Simulation summary

[DFT (r2SCAN)] ordered Sc₀.₅In₀.₅N in R-3m: computed width of the largest electronic gap close to EF = 2.286 eV, computed electronic gap between occupied and empty levels = 2.286 eV
[DFT-LDA] rocksalt NbC: electronic DOS in a window of about ±0.4 eV centered on the Fermi energy = 0.347 states/eV per atom
[PET-OMAD-S+D3(BJ) (machine-learned potential)] BiSbSeTe₂ in R3m: C44 = 36.58 GPa
[optB88-vdW] ordered WS₀.₅Se₀.₅Te in P3m1, V_W⁰ (next to 3 S and 3 Te), 24-site supercell, all Δμ = 0 relative to the elemental phases: formation energy = 2.84 eV
[DFT (PBEsol)] Mn in Fm-3m (remark: doubtful): electronic DOS in a window of about ±0.2 eV centered on the Fermi energy = 1.510 states/eV per atom, average electron speed at the Fermi level = 3.960 10⁵ m/s
[PBE+D3(BJ)] MoSTe in R3m, two-dimensional structure, 2-layer slab: average distance from each atom to its closest neighbor = 2.518 angstrom, distance between the outermost atomic planes = 9.761 angstrom, average spacing between adjacent layers = 6.371 angstrom
[DFT (PBEsol)] Bi₇Sb in R3m, Ge_Bi (site 2 of 3), 14.3% Ge substitution: computed electronic gap between occupied and empty levels = 0.000 eV
[DFT-LDA] Sn2ZrPtS4Se4, sheet: EA = 5.54 eV
[DFT (PBEsol)] ordered CsMg₀.₅Zn₀.₅F₃ in Fm-3m: CBM effective mass = 0.48 m_0
[DFT (PBE)] Fe2Co, (010) film, about 8 Å thick ({110} on the underlying cubic axes), with Ru for the outermost Fe: computed bandgap energy = 0.00 eV
[DFT (r2SCAN)] β-LiGaO₂, (100) face, 8.1 Å thick film: valence band maximum below the vacuum level = 5.92 eV
[LAK] K in Im-3m: electronic DOS in a window of about ±0.4 eV centered on the Fermi energy = 0.731 states/eV per atom